Formula  Symmetry  Method  Shear modulus [GPa]  Young's modulus [GPa]
Ac4Mg7Ge6  #12  r²SCAN  41  100
Ti2V2Mo6ZnGe3C8  #39  r²SCAN  145  361